DFT results

At the DFT (PBEsol) level, orthorhombic In4P3Bi [Amm2, orthorhombic] (remark: without LO-TO splitting) shows a highest-frequency Γ mode without LO–TO splitting of 300 1/cm.
At the DFT (PBEsol) level, monoclinic Au2ZnSnSeTe3 [Cm, monoclinic] (remark: without LO-TO splitting) shows a highest-frequency Γ mode without LO–TO splitting of 191 1/cm.
According to DFT (PBEsol), rhombohedral MgCdS2 [R3m, rhombohedral] (under uniaxial strain of +0.5% in the [0001] direction) (remark: without LO-TO splitting) has a highest-frequency Γ mode without LO–TO splitting of 333 1/cm.
According to DFT (PBEsol), Zr3TiN2 [Amm2] (remark: without LO-TO splitting) has a highest-frequency Γ mode without LO–TO splitting of 567 1/cm.
At the r2SCAN meta-GGA level, YAgOSe [R-3m] (remark: without LO-TO splitting) shows a highest-frequency Γ mode without LO–TO splitting of 487 1/cm.
According to DFT (PBEsol), orthorhombic Nb3WCN2 [Imm2, orthorhombic] (remark: without LO-TO splitting) has a highest-frequency Γ mode without LO–TO splitting of 683 1/cm.
At the DFT (PBEsol) level, hexagonal YNi3Cu2 [P6/mmm, hexagonal] ((0001) in-plane biaxial strain of +1.5%) (remark: without LO-TO splitting) shows a highest-frequency Γ mode without LO–TO splitting of 320 1/cm.
According to DFT (PBEsol), trigonal MgZn5Se4Te2 [P3m1, trigonal] (remark: without LO-TO splitting) has a highest-frequency Γ mode without LO–TO splitting of 289 1/cm.
At the r2SCAN meta-GGA level, cubic antiperovskite Ca3GeO [Pm-3m] (+1.5% uniaxial strain along [001]) (remark: without LO-TO splitting) shows a highest-frequency Γ mode without LO–TO splitting of 351 1/cm.
At the DFT (PBEsol) level, cubic Zn2Si [Fm-3m, cubic] (remark: without LO-TO splitting) shows a highest-frequency Γ mode without LO–TO splitting of 253 1/cm.
At the DFT (PBEsol) level, hexagonal Sc2MoB6 [P6/mmm, hexagonal] (remark: without LO-TO splitting) shows a highest-frequency Γ mode without LO–TO splitting of 869 1/cm.
Experiment gives MgTe (phase not stated) a zone-centre TO phonon of 235 cm⁻¹ (300 K, Raman spectroscopy). At the DFT (PBEsol) level, B3 magnesium telluride (remark: without LO-TO splitting) shows a highest-frequency Γ mode without LO–TO splitting of 240 1/cm.
According to SG4, tetragonal InO (indium monoxide) [I4/mmm, tetragonal] (remark: without LO-TO splitting) has a highest-frequency Γ mode without LO–TO splitting of 513 1/cm.
According to PET-OMAD-S+D3(BJ) (machine-learned potential), orthorhombic HgMgSe2 [Pmc21, orthorhombic] ((001)-plane biaxial strain: +3.6%, cell clamped out of plane) (remark: without LO-TO splitting) has a highest-frequency Γ mode without LO–TO splitting of 258 1/cm.
At the DFT (PBEsol) level, tetragonal CaPdZn6 [P4/mmm, tetragonal] (remark: without LO-TO splitting) shows a highest-frequency Γ mode without LO–TO splitting of 221 1/cm.
According to r2SCAN meta-GGA, BaRh2Sn [R-3m] (remark: without LO-TO splitting) has a highest-frequency Γ mode without LO–TO splitting of 210 1/cm.
At the PET-MAD-S 1.6 (machine-learned potential) level, MoRu5Al4 [P4/mmm] (remark: without LO-TO splitting) shows a highest-frequency Γ mode without LO–TO splitting of 369 1/cm.
According to DFT (PBEsol), monoclinic Ag2ZnSiSSe3 [Cm, monoclinic] (remark: without LO-TO splitting) has a highest-frequency Γ mode without LO–TO splitting of 457 1/cm.
At the HSE06 hybrid DFT level, rhombohedral Cd3SnS3Te [R3m, rhombohedral] (remark: without LO-TO splitting) shows a highest-frequency Γ mode without LO–TO splitting of 263 1/cm.
According to DFT (PBEsol), V2ZnN [R-3m] (remark: without LO-TO splitting) has a highest-frequency Γ mode without LO–TO splitting of 668 1/cm.
At the PET-OMAD-S (machine-learned potential) level, InGeTe2 [R-3m] (+3% biaxial strain in the (0001) plane) (remark: without LO-TO splitting) shows a highest-frequency Γ mode without LO–TO splitting of 139 1/cm.
According to MACE-MPA-0 (machine-learned potential), rhombohedral LaPtCuGa [R3m, rhombohedral] (remark: without LO-TO splitting) has a highest-frequency Γ mode without LO–TO splitting of 186 1/cm.
According to HSE06 hybrid DFT, TaMoN [P4/nmm] (remark: without LO-TO splitting) has a highest-frequency Γ mode without LO–TO splitting of 618 1/cm.
At the DFT (PBEsol) level, orthorhombic SnGeO4 [Pmmm, orthorhombic] (under uniaxial strain of +3% in the [100] direction) (remark: without LO-TO splitting) shows a highest-frequency Γ mode without LO–TO splitting of 826 1/cm.